Calculations on Be_Ga at the As core of the 90° Shockley partial dislocation in gallium arsenide (F-43m) (Burgers vector 1/6⟨112⟩, line along ⟨110⟩, glide plane (111), core structure: glide set, with the double-period reconstruction, one defect per 16.0 Å of line) with r2SCAN yield a distance from Be to its nearest atom (in the bulk, charge -1) of 2.29 Å and a Löwdin charge of Be (in the bulk, charge -1) of 1.36 e.